H interstitial defect in the vicinity of the orthorhombic Hf0.5Zr0.5O2(100)/a-Al2O3 interface, 1.4 Å into the amorphous Al2O3 from interface 1, bonded to 1 O at charge +1, bonded to 1 Hf + 1 Zr at charge -1, Fermi level at the VBM of orthorhombic Hf0.5Zr0.5O2, against H2 molecules by DFT-r2SCAN (remark: one site in one model; its depth differs with its charge; not checked against measurements) → defect formation energy E_f for q = +1 -2.86 eV, defect formation energy E_f for q = -1 4.00 eV
indium gallium oxide (amorphous, 2 In per 1 Ga), O atom (bonded to 2 In and 1 Ga; 2.87 Å from the defect) at an O vacancy (charge +2; the missing O was bonded to 3 In; nearest metals In at 2.3 Å, In at 2.6 Å, Ga at 2.9 Å, In at 3.3 Å and Ga at 3.4 Å) by HSE06 on r2SCAN geometries (remark: such values missed their lab check; a learned potential made the glass) → ¹⁷O quadrupole coupling constant (C_Q) 4.85 MHz
gas-phase dissociative ionization e⁻ + LaCp2Br → LaCp2⁺ + Br + 2 e⁻ by ωB97M-V//ωB97X-D3(BJ) (remark: not checked against measurements) → thermochemical onset at 0 K 9.35 eV
aminated monoclinic HfO2(001), with 3.8 bridging NH2 and 3.8 bridging OH per nm², band of the bend of OH bonded to two Hf (the 3rd highest in wavenumber of 3 such; 2 modes per cell) at the reacting site after the step N-H* + MoO2Cl2 → N-MoO2Cl* + HCl, 1.1 nm² cell by rev-vdW-DF2 (remark: such values missed their lab check in r2SCAN+rVV10; the product may have lower forms) → harmonic vibrational frequency (intensity-weighted average) 873 1/cm
4H-SiC, S-P pair (S_C–P_Si), lowest-energy configuration for each charge state by DFT-HSE06 (remark: not checked against measurements) → ΔV_rel (q = +1, E_F = E_V) 9.6 Å³, relaxation volume for q = +1, E_F at the CBM 10.0 Å³, strain derivative of the defect formation energy, dE_f/dε, for biaxial tension in the (001) plane, q = +1, E_F at the VBM -319 meV/%, lowest slope of formation energy vs. tensile strain among defect orientations, uniaxial stress along [100], charge +1, Fermi level at the valence band maximum -152 meV/%, max ∂E_form/∂ε for [100] uniaxial stress, tension positive, maximum taken over orientations, charge state q = +1, ε_F = VBM -75 meV/%
Pca2₁ HfO2 with 6.25% Sn on the cation sites, (001) film, 0% epitaxial strain, one Hf30Sn2O64 SQS supercell by DFT (LDA) (remark: not checked against measurements) → mean static dielectric constant at fixed strain 21.0, low-frequency dielectric constant along the growth direction at constant strain 21.2, tr(ε_∞)/3 5.16, ε_11^S (static, a = long axis) 18.7, constant-strain static dielectric constant, b-axis component 23.0, ε_33^S (static, polar axis c) 21.2
tin substituted into the Σ9 (221)[1-10] symmetric tilt grain boundary of fcc gold, 76-site bicrystal, 5.8 Å wide at its narrowest, GBs every 13 Å, one Sn atom per 0.51 nm² of GB, strained along the GB normal at 0 K with lateral lattice constants fixed, ε = 0 at the pristine bicrystal length, positive = tensile by DFT-r2SCAN (remark: not fully relaxed) → tensile stress at 11.25% strain 7.1 GPa, tensile stress at 15% strain 6.0 GPa, tensile stress at 21% strain 5.4 GPa
MgO, H-Sc pair (H_i–Sc_Mg), charge +1, spin 1/2, about C3v symmetry, nucleus: H with 4 O at 1.74 to 1.98 Å, 3 Mg at 1.88 Å and 1 Sc at 1.93 Å, part of the defect and with the most spin by PBEsol on HSE06 geometries (remark: this charge is never the stable one) → isotropic ¹H HFCC a_iso 902 MHz, ¹H anisotropic hyperfine constant b (A∥ = a + 2b) 3.28 MHz, local spin population from Voronoi analysis 0.404 electrons
gas-phase reaction Rh(C2H4)(acac) + CH4 → RhH(C2H4)(acac)(CH3), acac: acetylacetonate by transition-state theory with Eckart tunneling on PBE0-D3(BJ)//ωB97X-D3(BJ) (remark: the same calculation in ωB97M-V missed its lab check on rates; overstated, as the saddle lies below the reactants; may be far slower at low pressure) → log10 k at 100 °C (high-pressure limit, k in cm³ molecule⁻¹ s⁻¹) -12.1, log10 k at 200 °C (high-pressure limit, k in cm³ molecule⁻¹ s⁻¹) -12.3, log10 k at 300 °C (high-pressure limit, k in cm³ molecule⁻¹ s⁻¹) -12.4, log10 k at 400 °C (high-pressure limit, k in cm³ molecule⁻¹ s⁻¹) -12.4
gaseous MoF5(SH), name: pentafluoro(sulfanyl)molybdenum by CCSD(T)//ωB97X-D3(BJ) (remark: not checked against measurements; a large triples correction) → electron affinity (vertical) 3.33 eV, vertical detachment energy of the anion 4.45 eV
otherwise clean AlSb(110), reaction H* + H* → H2(g) (recombinative desorption) at two bonded surface atoms (Al-H and Sb-H), 1.61 nm² cell by transition-state theory on rev-vdW-DF2//r2SCAN+rVV10 (remark: r2SCAN+rVV10 missed its lab check on barriers) → log₁₀ of the first-order rate constant for barrier crossing at 400 °C, in s⁻¹ 6.5, log₁₀ of the first-order rate constant for barrier crossing at 550 °C, in s⁻¹ 7.7, log₁₀ of the first-order rate constant for barrier crossing at 700 °C, in s⁻¹ 8.5
Al3Pd2 (space group P-3m1, #164), substrate-free layer, 1.03 nm thick, parallel to the (0001) plane, slab of 10 atomic planes cleaved to leave Al 1.02 Å above the underlying Pd plane on each face, conduction along [11-20] at 300 K by DFT-r2SCAN (remark: not checked against measurements) → conductance per unit width in the ballistic limit 6.75 G₀/nm, Sharvin conductance per unit cross section G_Sh/A 0.507 ×10¹⁵ S/m², conductance per unit cross section relative to bulk in the ballistic limit 0.942, relative conductivity σ/σ_bulk (constant-τ approximation, same τ for both) 0.992
SiH3CH3 adsorbed on Ni/Si-terminated NiSi(111) precovered with 1.9 dmap per nm², 1.54 nm² cell, dmap: 1-dimethylamino-2-propoxide by rev-vdW-DF2 (remark: this method missed its lab check on clean surfaces; an adsorbed state may be short-lived; the layer has a lower arrangement that the search missed) → adsorption energy (negative values indicate binding) -0.30 eV
a single Ru adatom on Mo(211) by transition-state theory on PBEsol with r2SCAN+rVV10's prefactor (remark: the same calculation in r2SCAN+rVV10 missed its lab check on barriers; the prefactor is assumed, and may be tenfold off) → exchange frequency per pathway with a surface atom at 25 °C 2.8e-11 s⁻¹, exchange frequency per pathway with a surface atom at 100 °C 1.1e-06 s⁻¹, exchange frequency per pathway with a surface atom at 250 °C 0.21 s⁻¹, exchange frequency per pathway with a surface atom at 400 °C 180 s⁻¹
C_O with added F near the a-Al2O3/a-InGaZnO4 interface, 1.2 Å deep in a-InGaZnO4, measured from interface 1 by DFT-HSE06 (remark: one site in one model; shallow levels aren't counted; includes a wider rearrangement of the stack; its depth differs with its charge) → lowest-formation-energy charge state across the whole amorphous InGaZnO4 band gap 5 e
breaking of the germanium–germanium bond in GeH2(OH)-GeH3 (a molecular model of germanium) by the OH⁻ anion with the N(CH3)4⁺ cation in water, associative reaction path, 1 M etchant as a preformed complex, 3 added explicit waters by PBE0-D3(BJ)/SMD//B3LYP-D4 (remark: this method missed its lab check) → product-complex free energy at 25 °C, referenced to the free reactants 15.8 kJ mol⁻¹
gaseous ZrCl3(dmae), name: trichloro(2-dimethylaminoethoxo)zirconium by ωB97M-V//ωB97X-D3(BJ) → cation relaxation energy (E_rearranged − E_neutral geometry) -1.90 eV, energy change of the anion on relaxation from the neutral geometry -0.54 eV
a shorted capacitor of tetragonal (P4mm) BaTiO3 (001) on SrO-ended SrRuO3(001) and under Al(001), 17 cation planes thick, ending in TiO2, cubic perovskite SrRuO3 and fcc Al strained to fit the film, abrupt single-domain model, polarized away from the top interface, reached by spontaneous reversal from the opposite polarity, at the interface that the polarization points away from by r2SCAN+rVV10 (remark: not checked against measurements; an electrode reconstructed) → interface distance d from the film's terminal cations to the electrode's first atomic layer 2.14 Å, buckling of the interfacial electrode plane 0.01 Å, Bader charge summed over the near half of the electrode, per interface area 6.36 e/nm², average net Bader charge of the outermost O in the film -1.47 e, signed distance from the film's outermost cation plane to its outermost oxygen atom (outward positive) 0.27 Å
ScAl (space group Pm-3m), Fe migration by the vacancy mechanism, on Sc's site, paired with a vacancy of Sc, rich limits set by the pure elements or spontaneous vacancies, ignoring other compounds by DFT-r2SCAN (remark: this method missed its lab check; may not be converged with the cell's size; diffusion in real samples may be far faster) → E_a for diffusion, equilibrium c_v, Sc-rich 2.50 eV, E_a for diffusion, equilibrium c_v, Al-rich 1.51 eV
gas-phase reaction Hf(CH3O)3Cp + SiH3NHSiH3 → Hf(N(SiH3)2)(CH3O)3 + CpH, second reactant: a molecular model of an imide bridge; surface modeled: silicon nitride by ωB97M-V//ωB97X-D3(BJ) (remark: not checked against measurements) → Gibbs free energy of reaction at 200 °C and 1 bar 43.1 kJ mol⁻¹, Gibbs free energy of reaction at 300 °C and 1 bar 42.4 kJ mol⁻¹, Gibbs free energy of reaction at 400 °C and 1 bar 41.7 kJ mol⁻¹
RhOCp adsorbed on Rh(100) by rev-vdW-DF2 (remark: this method missed its lab check; a bond is so stretched that an adsorbate may be little more than its pieces) → formation energy referenced to solid Rh and gas-phase CH4, H2O and H2 4.60 eV
Pt2Al3 (space group P-3m1), free-standing 0.98 nm diameter [2-1-10] nanowire, 20 atoms per repeat, as Al12Pt8 by RPBE on rescaled r2SCAN geometries (remark: partly reconstructed from the ideal cut) → N(E_F) 0.447 states/(eV atom)
1L AgGaP2S6 (CuInP2S6 prototype), relaxed from a polar initial structure by DFT (LDA) (remark: not checked against measurements; it has no polar well) → calculated band-gap energy 1.38 eV
Bi substituting for Ru in amorphous Ru72B28, mean of the per-site values by PBEsol on r2SCAN geometries (remark: not checked against measurements; a learned potential made the glass) → substitutional formation energy referenced to bulk Bi and bulk Ru 2.03 eV
SiF4 adsorbed on the clean β-Ga2O3(010) surface, coverage 0.73 per nm², reacted: split into SiF3 (on Ga and O) and F (on Ga), 1 Si-F bond opened by r2SCAN+rVV10 (remark: not checked against measurements; the surface is metastable, as it has a lower form; other products may be lower) → adsorption energy with surface reaction, referenced to the gas-phase molecule (exothermic negative) -2.64 eV
GaN(10-10) passivated with one NH2 group per top-layer Ga and one H atom per top-layer N, reaction NH2* + MeOH → OMe* + NH3 (surface group's replacement), simulation cell of area 0.99 nm² by r2SCAN+rVV10 → energy of the slab's highest occupied state with respect to vacuum prior to reaction -5.08 eV, energy of the slab's lowest unoccupied state relative to the vacuum level before reaction -2.52 eV, transition-state shift in the cell's outward dipole with respect to the surface before the reaction step 0.07 e Å
amorphous In-Ga-Zn oxide (In:Ga:Zn = 3:2:1), O atom (neighbours Ga at 1.82 Å (which has 4 O), Ga at 1.88 Å (5 O), In at 2.10 Å (6 O); 3.42 Å from the defect) at an O vacancy holding two H (charge 0; as two H on metals; the missing O was bonded to 3 In and 1 Ga; nearest metals In at 2.1 Å, Ga at 2.2 Å, In at 2.4 Å, In at 2.4 Å and Ga at 3.7 Å) by HSE06 ΔSCF on r2SCAN geometries (remark: not checked against measurements; a learned potential made the glass) → XPS chemical shift ΔE_b of the O 1s level relative to its mean in the defect-free film -0.89 eV
indium gallium oxide (amorphous, 1 In per 5 Ga), O atom (bonded to 4 Ga; to 3 Ga without the defect; 3.89 Å from the defect) at interstitial H (charge +1; as a hydroxyl; nearest metals Ga at 2.4 Å, Ga at 2.5 Å, Ga at 2.9 Å, In at 3.0 Å and Ga at 3.1 Å) by LAK on r2SCAN geometries (remark: such values missed their lab check; a learned potential made the glass; includes a lasting rearrangement of the glass) → ¹⁷O quadrupole coupling constant (C_Q) 2.76 MHz
Pt(111)/wz-Al0.67Sc0.33N(0001)/Pt(111) heterostructure under short-circuit conditions, 8 cation planes thick, ordered alloy with zigzag chains of the rarer cation, fcc Pt strained to fit the film, abrupt single-domain model, with Ga in place of all the outermost cations at its top interface, polarized away from the top interface, planes counted from the interface that the polarization points away from by r2SCAN+rVV10 (remark: not checked against measurements) → DOS at the Fermi level in cation layer 1 0.031 per eV per cation, DOS at the Fermi level in cation layer 2 0.0029 per eV per cation, DOS at the Fermi level in cation layer 3 0.00064 per eV per cation, DOS at the Fermi level in cation layer 4 0.00011 per eV per cation, DOS at the Fermi level in cation layer 5 0.00030 per eV per cation, DOS at the Fermi level in cation layer 6 0.00075 per eV per cation
zinc-blende SiGe, Au substituting for Si, an ordered alloy, charge 0, spin 1/2, about Cs symmetry, nucleus: Au with 4 Ge at 2.43 to 2.51 Å, part of the defect, 2.5 Å from the atom with the most spin by DFT-HSE06 (remark: transition-metal guests' couplings missed their lab check; not the lowest state that a search found; the ground state is unsure; sensitive to the k-mesh; rough, as it's sensitive to the k-mesh; the orbital term is left out, and may be large) → ¹⁹⁷Au principal hyperfine coupling constant of smallest magnitude -8.52 MHz, ¹⁹⁷Au principal hyperfine coupling constant of intermediate magnitude -33.3 MHz, ¹⁹⁷Au principal hyperfine coupling constant of largest magnitude -73.7 MHz, core-polarization contribution to the isotropic ¹⁹⁷Au hyperfine coupling -5.75 MHz
reaction RuCl4* + H* → RuCl3* + HCl* on Ru/Si-terminated CsCl-type RuSi(110) precovered with 12.3 H per nm², A = 0.97 nm² by RPBE//rev-vdW-DF2 (remark: the clean surface's value is doubtful) → change in apparent activation energy relative to the clean surface, both measured from the gas phase 1.94 eV
Al (space group Fm-3m), randomly placed Nb atoms on Al sites, 5.8 per 100 lattice sites by LDA on PBEsol geometries → N(E_F) 0.42 states/(eV atom)